We ran DFT-PBE on a slab cut parallel to the (001) plane of InP (around 14 angstroms thick, outermost indium swapped out for aluminum) (remark: doubtful) and found that its average DOS within approximately ±0.2 eV of the Fermi level is 0.518 states/eV per atom. We ran SevenNet-l3i5 (machine-learned potential) on Pb2HfTiO6 (P4mm) and found that its volume per atom is 13.9 Å³ per atom.